{"compound": "HfTaC2", "space_group": "P4/mmm", "system": "(110) surface, 9.0 Å film", "method": "LDA", "surface energy [J/m²]": 2.01}
{"compound": "scotlandite (lead sulfite)", "system": "(010) surface, 5.3 Å thick", "method": "GGA-PBE", "remark": "doubtful: it includes the strain energy of another functional's geometry", "surface energy [J/m²]": 0.25}
{"compound": "InGa2Al3N6", "space_group": "Cm", "system": "(010) surface, 9.6 Å film", "method": "GGA-PBEsol", "surface energy [J/m²]": 2.08}
{"compound": "PtPdSi2", "space_group": "Pmn21", "system": "(010) surface, 11.1 Å film", "method": "GGA-PBE", "remark": "doubtful: it includes the strain energy of another functional's geometry", "surface energy [J/m²]": 1.47}
{"compound": "Cd2ZnTe3", "space_group": "P3m1", "system": "(11-20) surface, 4.6 Å film", "method": "PET-MAD-S 1.6+D3(BJ) (machine-learned potential)", "surface energy [J/m²]": 0.34}
{"compound": "gallium nitride", "system": "(112̄0) surface, 11.1 Å thick", "method": "Stillinger-Weber (force field)", "surface energy [J/m²]": 2.42}
{"compound": "Sc2GaAlN4", "space_group": "P4/mmm", "system": "(110) surface, 4.3 Å film", "method": "GGA-PBE", "remark": "doubtful: it includes the strain energy of another functional's geometry", "surface energy [J/m²]": 0.89}
{"compound": "AgCuAl3", "space_group": "P3m1", "system": "(11-20) surface, 4.3 Å film", "method": "EAM (force field)", "surface energy [J/m²]": 1.00}
{"compound": "ordered GaP₀.₅As₀.₅", "space_group": "No. 12", "system": "(001) surface, 13.4 Å thick", "method": "GGA-PBEsol", "surface energy [J/m²]": 0.96}
{"compound": "Hf₂CSi", "space_group": "No. 31", "system": "(100) surface, 8.0 Å thick", "method": "PET-OMat-S (machine-learned potential)", "surface energy [J/m²]": 2.12}
{"compound": "Li2Pt3B", "space_group": "P4332", "system": "(001) surface, 8.4 Å film", "method": "BLYP", "remark": "doubtful: it includes the strain energy of another functional's geometry", "surface energy [J/m²]": 1.06}
{"compound": "C49 titanium disilicide", "system": "(001) surface, 7.2 Å thick", "method": "PET-OMat-S (machine-learned potential)", "surface energy [J/m²]": 1.66}
{"compound": "tungsten mononitride", "space_group": "No. 186", "system": "(101̄0) surface, 10.0 Å thick", "method": "PET-OMAD-S (machine-learned potential)", "surface energy [J/m²]": 1.26}
{"compound": "In₂ScAlAs₄", "space_group": "No. 156", "system": "(112̄0) surface, 6.3 Å thick", "method": "LDA", "remark": "doubtful: it includes the strain energy of another functional's geometry", "surface energy [J/m²]": 0.72}
{"compound": "beta-tungsten disilicide", "system": "(0001) surface, 11.1 Å thick", "method": "r²SCAN", "remark": "doubtful: it includes the strain energy of another functional's geometry", "surface energy [J/m²]": 2.02}
{"compound": "Sc₂AlN₃", "space_group": "No. 164", "system": "(101̄0) surface, 10.7 Å thick", "method": "GGA-PBE", "remark": "doubtful: it includes the strain energy of another functional's geometry", "surface energy [J/m²]": 3.00}
{"compound": "MgSiN2", "space_group": "R-3m", "system": "(11-20) surface, 7.1 Å film", "method": "PET-MAD-S 1.6 (machine-learned potential)", "surface energy [J/m²]": 2.67}
{"compound": "ordered Hf₀.₅Zr₀.₅C", "space_group": "No. 166", "system": "(112̄0) surface, 8.2 Å thick", "method": "PET-OMat-S (machine-learned potential)", "surface energy [J/m²]": 3.21}
{"compound": "orthorhombic cesium lead bromide", "system": "(010) surface, 9.1 Å thick", "method": "optB86b-vdW", "remark": "doubtful: it includes the strain energy of another functional's geometry", "surface energy [J/m²]": 0.30}
{"compound": "SrMgSe₂", "space_group": "No. 123", "system": "(110) surface, 14.8 Å thick", "method": "revTPSS", "remark": "doubtful: it includes the strain energy of another functional's geometry", "surface energy [J/m²]": 0.21}
{"compound": "Al₃Ga₃As₄Sb₂", "space_group": "No. 8", "system": "(010) surface, 18.8 Å thick", "method": "SevenNet-0 (machine-learned potential)", "surface energy [J/m²]": 0.59}
{"compound": "HfTiGe₂Si₂", "space_group": "No. 22", "system": "(110) surface, 6.5 Å thick", "method": "GGA-PBE", "remark": "doubtful: it includes the strain energy of another functional's geometry", "surface energy [J/m²]": 1.60}
{"compound": "InTiF₄", "space_group": "No. 215", "system": "(110) surface, 7.2 Å thick", "method": "GGA-PBE", "remark": "doubtful: it includes the strain energy of another functional's geometry", "surface energy [J/m²]": 0.02}
{"compound": "orthorhombic Ti₃Sn", "system": "(001) surface, 7.0 Å thick", "method": "r2SCAN+rVV10", "remark": "doubtful: it includes the strain energy of another functional's geometry", "surface energy [J/m²]": 1.99}
{"compound": "ordered Hf₀.₅Ti₀.₅O₂", "space_group": "No. 51", "system": "(100) surface, 3.9 Å thick", "method": "GGA-PBE", "surface energy [J/m²]": 0.66}
{"compound": "ZrWTe₈", "space_group": "No. 89", "system": "(110) surface, 9.1 Å thick", "method": "GGA-PBEsol", "surface energy [J/m²]": 0.23}
{"compound": "ZnPb", "space_group": "Pm-3m", "system": "(110) surface, 10.4 Å film", "method": "WC", "surface energy [J/m²]": 0.56}
{"compound": "L10 PdNi", "space_group": "No. 123", "system": "(110) surface, 9.4 Å thick", "method": "RPBE", "surface energy [J/m²]": 1.47}
{"compound": "Cs2NaFeF6", "space_group": "Fm-3m", "system": "(110) surface, 6.1 Å film", "method": "MACE-MPA-0+D3(BJ) (machine-learned potential)", "surface energy [J/m²]": 0.55}
{"compound": "TiFe", "space_group": "Pm-3m", "system": "(110) surface, 8.2 Å film", "method": "r²SCAN", "remark": "doubtful", "surface energy [J/m²]": 2.99}
{"compound": "Ta2RuCo", "space_group": "P4/mmm", "system": "(110) surface, 4.3 Å film", "method": "r²SCAN", "remark": "doubtful: it includes the strain energy of another functional's geometry", "surface energy [J/m²]": 2.51}
{"compound": "PdNiGe₂", "space_group": "No. 26", "system": "(010) surface, 18.0 Å thick", "method": "r²SCAN", "remark": "doubtful: it includes the strain energy of another functional's geometry", "surface energy [J/m²]": 1.59}